Calculated properties

[HSE06 ΔSCF on r²SCAN+rVV10 geometries] β-Si3N4 (0001) facet functionalized with NH2 at 6.0/nm² and NH at 6.0/nm², surface N atom (bonded to 2 H and Si, and to Fe of the adsorbate; donating an H bond to N; level with the adsorbate-free surface's top heavy atom) beside the adsorbed product of the step Fe(CO)5 → Fe(CO)4* + CO, θ = 0.67 nm⁻² (remark: its lab check passed, but had no case like this; the product may have lower forms; less sure, as electrons probably drifted into a level that the hole pulls down): N 1s core ionization energy (relative to the vacuum level of the surface with no adsorbate, calibrated using one experimental peak) = 402.59 eV, nitrogen 1s core-electron binding energy shift (ΔCEBE) from the same level in the substrate = 2.15 eV